First-principles data

ZrWSn2S8 (C2/m); PET-OMat-S (machine-learned potential); volume per atom 24.2 Å³/atom
orthorhombic NaLiSb₂Se₄ (Pmm2), 1/1 superlattice; revTPSS; volume per atom 24.3 Å³/atom
tetragonal ordered AlP₀.₅As₀.₅ (P4̄m2); HSE06@PBE; calculated band gap 1.91 eV
orthorhombic In₂Al₂SbAs₂P (Pmm2), 2/2 superlattice; DFT-PBE; calculated density 4.485 g/cc; average distance from each atom to its closest neighbor 2.540 Å; unit cell dimension a 4.251 Å; length of lattice vector b 17.01 Å; lattice constant c 6.004 Å; average distance between Sb and its 4 nearest neighbours 2.719 Å
orthorhombic ordered Cs₀.₅Rb₀.₅O (Pmmn), 1/1 superlattice; DFT-PBEsol; calculated density 4.423 g/cc; average distance from each atom to its closest neighbor 2.177 Å; unit cell dimension a 4.228 Å; length of lattice vector b 6.159 Å; lattice constant c 7.220 Å; average distance between Rb and its 6 nearest neighbours 2.838 Å
monoclinic zirconium tetrabromide (P2/c); PBE+D3(BJ) (remark: doubtful); CBM effective mass 2.78 m0
trigonal lanthanum yttrium oxide (P3m1), 1/1 superlattice; GW (G0W0@PBE); calculated band gap 5.87 eV
orthorhombic Mo₂PtAg (Pmm2); PW91; density of states N(E) averaged over approximately E_F ± 0.4 eV 0.683 states/eV per atom